Simulation summary

With vdW-DF-cx, we obtain for a neutral Cu-on-Si antisite in Cu2PdSiTe4 [I-42m] (32-atom cell, from the pure elements) (remark: doubtful: it includes the strain energy of another functional's geometry) a formation energy of 0.77 eV.
Calculations on the (100) face of ZrMoGe (zirconium molybdenum germanide) [Pnma, orthorhombic] (film 7.0 angstroms in thickness) with LDA yield a density of states within about 0.2 eV of the Fermi level of 0.727 states/eV per atom.
Calculations on the (11-20) face of Mg2HgZn2Se5 (magnesium mercury zinc selenide) [R3m, rhombohedral] (film 6.2 angstroms in thickness) with GGA-PBEsol yield an ionization potential of 5.66 eV.
With r²SCAN, we obtain for a (001) film of Au4Cu2Zn3 (about 12 Å thick (on the ordered crystal's own axes), with Cd for the outermost Au) a density of states within about 0.2 eV of the Fermi level of 0.313 states/eV per atom.